When oxygen vacancy in amorphous mixed Ga–Zn oxide, metal ratio Ga:Zn = 1:1 (162-atom sample no. 4, Fermi level at the conduction band minimum, against ½O2) is calculated with HISS (remark: a learned potential made the glass; not checked against measurements; corrected for the glass's own relaxation), the combined formation (lowest) and long-range migration energy, E_f + Eb, in the +2 charge state is 6.29 eV.